Crystal & Space group & Case & Functional & Remark & Result \\
\hline
(112̄0)-oriented rhombohedral K₄BeP₂ surface & R3̄m, #166 & 5.5 Å film & DFT-HSE06 & - & electron affinity χ 1.2 eV \\
(1 1 0)-oriented tetragonal FeCoNi₃ surface & I4mm, #107 & 3.5 Å film & r²SCAN+rVV10 & - & DOS within ~0.2 eV of EF 1.006 states/eV per atom; spin polarization near the Fermi level -70.65 %; max. atomic spin moment ms 3.276 μ_B \\
LaCu2Zn4 & I4/mmm & Y substituting for La, 1 in 4 & DFT-r2SCAN & - & DOS within ~0.4 eV of EF 0.294 states/eV per atom \\
tetragonal VCoPtPd & I4̄m2, #119 & Ir_Co center, 1 in 8 & DFT-PBEsol & doubtful & DOS within ~0.4 eV of EF 1.035 states/eV per atom; spin polarization near the Fermi level -33.33 %; cell spin magnetic moment 4.1 μ_B; max. atomic spin moment ms 1.123 μ_B \\
(1 1 0)-oriented tetragonal Zr₄Al surface & I4/m, #87 & 19.8 Å film & MACE-MPA-0 (machine-learned potential) & - & surface energy σ 1.8 J/m² \\
(101̄0)-oriented trigonal Mo₂C surface & P3̄1m, #162 & 18.0 Å film & HISS & - & DOS within ~0.2 eV of EF 0.518 states/eV per atom \\
(0 0 1)-oriented cubic Ta₄SiSe₈ surface & F4̄3m, #216 & 15.5 Å film & DFT-PBEsol & - & calculated energy band gap 0.0 eV \\
triclinic H₂InCl₅ & P1, #1 & - & MACE-MPA-0+D3(BJ) (machine-learned potential) & - & mean atomic volume 26 Å³ per atom \\
monoclinic LuHOSe & P2₁/m, #11 & - & DFT-r2SCAN & - & calculated direct band gap 3.240 eV \\
CaTlTeI & - & S_I center in a sheet, 1 in 9 & DFT-PBEsol & - & cell spin magnetic moment 1 μ_B; max. atomic spin moment ms 0.282 μ_B \\
orthorhombic Ti₃Rh₂NiGaAl₂ & Amm2, #38 & V_Rh (q = 0) center, 27-atom cell, from the pure elements & PET-OMat-S (machine-learned potential) & - & defect formation enthalpy ΔHf 3.0 eV \\
monoclinic W₂S₃Te & C2/m, #12 & free-standing 2D crystal, 3 layers & rVV10 & - & hole effective mass mh* harmonically averaged over directions 0.699 m₀ \\
tetragonal NbPt₁₂Zn₃ & P4/mmm, #123 & Au_Pt center (site 1 of 5), 1 in 24 & DFT-r2SCAN & - & DOS within ~0.4 eV of EF 0.617 states/eV per atom \\
orthorhombic TiNbSi & Ima2, #46 & - & mBEEF & - & DOS within ~0.4 eV of EF 0.610 states/eV per atom; ΔE_mix vs. I4/mcm Ti₂Si and I4/mcm Nb₂Si -22.06 meV atom⁻¹ \\
monoclinic Ga₈Te₃Se₅ & Cm, #8 & free-standing 2D crystal, 1 layer & PBEsol+D3 & doubtful: it includes the strain energy of another functional's geometry & ΔHf -0.4 eV per atom \\
GeTe & - & free-standing 2D crystal & DFT-PBEsol & - & E_vac − E_VBM 4.4 eV \\
tetragonal Sc₄ZrCu₅ & P4/mmm, #123 & - & r²SCAN+D3(BJ) & - & DOS within ~0.4 eV of EF 0.814 states/eV per atom \\
Au4In2Sb & P21/m & - & r²SCAN+D3(BJ)-ATM & - & DOS within ~0.4 eV of EF 0.387 states/eV per atom \\
orthorhombic AgSnCrSe₃ & Cmcm, #63 & - & DFT-PBEsol & - & bulk modulus 44 GPa \\
(0 0 1)-oriented orthorhombic YAgSe₂ surface & P2₁2₁2₁, #19 & 13.6 Å film & HSE03 & - & calculated direct band gap 2.002 eV \\
(0 1 0)-oriented monoclinic Cs₂K₂OsO₄ surface & C2/m, #12 & 9.6 Å film & DFT-PBEsol & - & surface energy σ 0.5 J/m² \\
(0 0 1)-oriented cubic SrGeF₆ surface & Fm3̄m, #225 & 12.6 Å film & HISS & - & E_vac − E_VBM 11.4 eV \\
cubic ZrIrNiAl & F4̄3m, #216 & - & DFT-PBEsol & - & calculated energy band gap 0.0 eV \\
triclinic NbW₃Se₅Te₃ & P1, #1 & S_Se center (site 5 of 5), 1 in 10 & rVV10 & - & DOS within ~0.4 eV of EF 0.455 states/eV per atom \\
rhombohedral Hf₆NbC₇ & R3̄m, #166 & V_Hf (q = 0) center (site 3 of 3), 42-atom cell & DFT-r2SCAN & - & DOS within ~0.4 eV of EF 0.311 states/eV per atom \\
Al27Cu2Ni16 & C2/m & close pair & DFT-PBEsol & - & DOS within ~0.4 eV of EF 0.256 states/eV per atom; energy of the pair relative to the two isolated defects 0.017 eV \\
InAl3P2Sb2 & R3m & (11-20) surface, 8.4 Å film & vdW-DF2 & doubtful: it includes the strain energy of another functional's geometry & surface energy σ 0.5 J/m² \\
(1 0 0)-oriented tetragonal MgLaPt surface & P4/nmm, #129 & 8.4 Å film & DFT-r2SCAN & - & surface energy σ 0.9 J/m² \\
RbKAlF5 & Pmmm & neutral Rb interstitial, 32-atom cell & DFT-PBEsol & - & calculated widest DOS gap near the Fermi level EF 6.107 eV; calculated HOMO-LUMO gap 0.000 eV \\
monoclinic Sr₄Ta₂PN₅ & C2/c, #15 & far pair & DFT-PBEsol & - & energy of the pair relative to the two isolated defects -0.435 eV \\
tetragonal Ti₄PdS₈ & I4̄m2, #119 & - & DFT-HSE06 & - & calculated direct band gap 0.177 eV \\
(0 0 1)-oriented orthorhombic Ti₆AuGa₅ surface & Immm, #71 & 11.8 Å film & r²SCAN+SOC & doubtful: it includes the strain energy of another functional's geometry & surface energy σ 1.6 J/m² \\